LiFeCl6 in P-1, on the lattice of LiRuCl6
functional: GGA-PBEsol
frequency of the highest optical mode at Γ in the computed cell: 337.7 cm⁻¹
maximum site-projected spin moment: 2.216 μ_B

Sm2ZnGa in P4/mmm, tetragonal
functional: GGA-PBEsol
elastic stiffness c12: 35.52 GPa
elastic stiffness c13: 37.83 GPa
elastic stiffness c33: 63.05 GPa
elastic stiffness c44: 43.41 GPa
maximum site-projected spin moment: 5.647 μ_B
Poisson's ratio (Voigt–Reuss–Hill average): 0.253

MnP-type NiSi
functional: r²SCAN
λ_e-ph: 0.221
electron MFP at room temperature: 14.73 nm

Ni5AuSn6 in R-3, rhombohedral, (0001) plane strained biaxially by -2.25%
functional: GGA-PBEsol
density of states N(E) averaged over approximately E_F ± 0.4 eV: 0.471 states/eV per atom
strain energy per atom: 10.18 meV per atom
direction-averaged in-plane stress σ_ip (positive for tension): -3.980 GPa

ScTiMn4 in F-43m, cubic
functional: r2SCAN+rVV10
remark: doubtful
volume: 16.4 Å³ per atom

Sc3AlN4 in Cmmm
functional: PET-OMAD-S (machine-learned potential)
compression modulus: 211 GPa

TaSe2 in R-3m
functional: rVV10
unit-cell parameter a: 3.525 angstrom
c: 19.43 angstrom
density ρ: 8.071 g cm⁻³
mean nearest-neighbour distance: 2.633 angstrom
experiment: a = 3.428, c = 19.1 Å (3R, phase reported at Ta excess x 0.03-0.25), density 8.593 g/cm³ (CdCl2 type, powder, X-ray density)

As2SO in P-1
functional: OFR2
remark: doubtful: it includes the strain energy of another functional's geometry
formation energy from the elements: -0.34 eV atom⁻¹

Co3N in P6322, hexagonal, (11-20) plane strained biaxially by -1.5%
functional: GGA-PBEsol
magnetization M: 0.60 μB/atom

V2NiSi2 in P4/mbm, tetragonal
functional: GGA-PBEsol
density of states N(E) averaged over approximately E_F ± 0.2 eV: 0.847 states/eV per atom
polycrystalline shear modulus in the Voigt-Reuss-Hill approximation: 114.8 GPa
Hill-averaged Young's modulus: 288.8 GPa
elastic stiffness c11: 340.4 GPa
elastic stiffness c12: 119.7 GPa
elastic stiffness c13: 156.1 GPa

La2Ti4CoIr3 in Amm2, orthorhombic
functional: PET-OMat-S (machine-learned potential)
polycrystalline shear modulus in the Voigt-Reuss-Hill approximation: 27.75 GPa
Hill-averaged Young's modulus: 77.37 GPa
frequency of the highest optical mode at Γ in the computed cell: 312.5 cm⁻¹
excess enthalpy over a mechanical mixture of I4/mmm LaTi2Ir2 and I4/mmm LaTi2Co2: 2.722 meV per atom
Poisson's ratio (Voigt–Reuss–Hill average): 0.394
polycrystalline P-wave velocity: 4.123 km s⁻¹

BeAg2GeS4 in I-4, tetragonal
functional: r²SCAN
calculated energy band gap: 1.96 eV